Calculated properties

- clean Ru(0001), reaction [C4H10O3P]H* + Hf(NEtMe)4 → [C4H10O3P]Hf(NEtMe)3* + HNEtMe (Hf(NEtMe)4 = tetrakis(ethylmethylamido)hafnium) at a full inhibitor layer of butylphosphonic acid (bound by BuPO3H2 → PC4H10O3* + ½ H2; 5.7 per nm²), less one molecule per cell,, 1.57 nm² surface unit cell, gas-phase pressure of 10 Pa: transition-state theory on optB88-vdW//r2SCAN+rVV10 (remark: not checked against measurements; a higher saddle may lie on the way; from a constrained structure, not a true saddle; the reference layer relaxed to a lower form; with estimated vibrations) Arrhenius activation energy of the reaction from the adsorbed state (250 °C) 1.77 eV, log10 of the rate constant of the reaction from the adsorbed state in s⁻¹ (250 °C) -7.3, log10 of the reaction probability per collision (250 °C) -19.7
- monoclinic HfO2 in P21/c, interstitial H, charge +1, atom: Hf with 7 O at 2.07 to 2.18 Å and 1 H at 2.35 Å, 2.3 Å from the defect: HSE06 ΔSCF on r2SCAN geometries (remark: such values missed their lab check, which had only other elements; the frozen core may make Hf's shifts 10 to 20% too large) core-level Hf 4f binding-energy shift (relative to the perfect crystal) 0.38 eV
- quartz (SiO2) in P3_221, Ge_Si–O_i center, charge +2, spin 1, about C1 symmetry, nucleus: O with 1 O at 1.22 Å, part of the defect and with the most spin: DFT-HSE06 isotropic ¹⁷O hyperfine coupling a -38.8 MHz, axial ¹⁷O hyperfine coupling b (A∥ = a + 2b) 56.0 MHz, quadrupole coupling eQVzz/h of ¹⁷O -7.95 MHz, field-gradient asymmetry η 0.37, net spin on the atom (in its Voronoi cell) 1.176 electrons, net s spin on the atom (in its PAW sphere) 0.016 electrons
- amorphous InGaZnO4 with 6.9 OH per nm², N atom (in C10H31N5Ta; bonded to H, 2 C and Ta; donating an H bond to O) of reacted Ta(NMe2)5 (turned into C10H31N5Ta (with H from the slab, on Ga and O)), coverage 0.86 per nm²: HSE06 ΔSCF on r2SCAN+rVV10 geometries (remark: not checked against measurements; one small patch, and a learned potential made the glass; the surface is metastable, as it has a lower form; other products may be lower) core-level N 1s binding-energy shift (relative to N bonded to 2 C and Ta in gaseous Ta(NMe2)5, the mean over its unlike such atoms) 1.06 eV